{"formula": "orthorhombic Ho(TeO3)Cl", "sg": "Pnma", "xc": "r²SCAN shifted to the HSE06 gap", "remark": "4f levels left out", "lowest photon energy with direct absorption coefficient α_dir ≥ 1 μm⁻¹ [eV]": 5.36, "computed absorption threshold measured from the band-gap energy [eV]": 0.07, "lowest photon energy with direct absorption coefficient α_dir ≥ 10 μm⁻¹ [eV]": 5.38, "coefficient of direct absorption for 589 nm light [per μm]": 0.00, "theoretical maximum power conversion efficiency of a 0.5 μm thick solar cell from direct absorption [%]": 0.0}
{"formula": "tetragonal Ba2ZrTiN4", "sg": "P4mm", "xc": "r2SCAN", "m_e* [m₀]": 0.36}
{"formula": "Pd3Cu2Si", "sg": "Cmmm", "xc": "r2SCAN", "ħω_p (intraband, unscreened) [eV]": 5.79, "minimum unscreened plasma energy over polarizations [eV]": 4.93, "lowest bulk plasmon energy [eV]": 15.86, "plasmonic figure of merit −ε′/ε″ at 633 nm": 0.42, "absorptance averaged over the solar spectrum in the opaque limit [%]": 34, "visible light transmittance of a 10 nm film [%]": 31}
{"formula": "trigonal CuCrS2", "sg": "P3m1", "xc": "r2SCAN", "splitting between the top valence band and the next same-spin band [eV]": 0.00}
{"formula": "monoclinic C4H10Bi", "sg": "P2_1/c", "xc": "r²SCAN+rVV10", "band gap pressure coefficient [meV/GPa]": -69.1, "computed change in band gap per unit volumetric strain [eV]": 0.67, "computed dE_g^dir/d ln V [eV]": 0.67, "modulus of hydrostatic compression [GPa]": 9.7}
{"formula": "Sr2PdTeO6", "sg": "C2/m", "xc": "r²SCAN shifted to the HSE06 gap", "refractive index extrapolated to infinite wavelength": 2.02, "electronic part of the relative permittivity (ε_el)": 4.09, "refractive index at a wavelength of 589 nm": 2.08, "birefringence in the long-wavelength limit": 0.163, "birefringence at 589 nm": 0.198, "V-number": 25}
{"formula": "tetragonal Ca2Ni7ZnAs3", "sg": "I-4m2", "xc": "r2SCAN", "unsigned quadrupole coupling constant (QCC) of Zn [MHz]": 2.26, "highest-frequency Zn NQR line [MHz]": 0.679}
{"formula": "monoclinic V3Sb2", "sg": "C2/m", "xc": "r2SCAN", "N(E_F) [per eV per atom]": 0.48}
{"formula": "tetragonal ScNb2Si2", "sg": "P4/mbm", "xc": "r2SCAN", "ε′(633 nm)": 8.1, "imaginary permittivity ε″ at 633 nm": 24}
{"formula": "tetragonal LiCmMo2O8", "sg": "I-4", "xc": "r2SCAN", "total magnetization [μB per formula unit]": 0.00}
{"formula": "tetragonal Tl2TiBrCl5", "sg": "I4mm", "xc": "r²SCAN+rVV10", "m_e* [m₀]": 2.20}
{"formula": "cubic BaPt4Si12", "sg": "Im-3", "xc": "r2SCAN", "nearest-neighbour spacing d(Si–Si) [Å]": 2.37, "shortest Pt–Si distance [Å]": 2.45, "shortest Ba–Si distance [Å]": 3.28}